rhombohedral Ca4PdAu2Ag (R-3m), (11-20) surface, 12.6 Å film | r2SCAN | mean density of states in a window of roughly ±0.2 eV centred on EF 0.629 states/eV per atom
cubic HfAu2Zn (Fm-3m) | OFR2 (remark: doubtful: it includes the strain energy of another functional's geometry) | E_f -0.45 eV atom⁻¹
orthorhombic La3Ir4P4 (Immm), Ir-site Au (AuIr) (4-fold site), 1 in 12 | r2SCAN | mean density of states in a window of roughly ±0.4 eV centred on EF 0.401 states/eV per atom
rhombohedral Eu2IrPt3 (R-3m) | r2SCAN | V/N 19.1 Å^3/atom
tetragonal Mo3Pt2Cu3 (P-4m2), neutral Cu vacancy (VCu) (next to 4 Cu, 4 Mo and 4 Pt), 32-atom cell, from the pure elements | r2SCAN | E_form 1.26 eV
tetragonal Ti2NbZn3 (P4/mmm), (110) surface, 7.9 Å film | MS0 | mean density of states in a window of roughly ±0.2 eV centred on EF 1.087 states/eV per atom
TiNiSnS3, As substituting for Sn in a sheet, 1 in 6 | r2SCAN | mean density of states in a window of roughly ±0.4 eV centred on EF 0.340 states/eV per atom
monoclinic Mg2AgInS4 (Cm) | PBEsol (remark: doubtful) | hole conductivity effective mass (directional harmonic mean) 0.816 m_0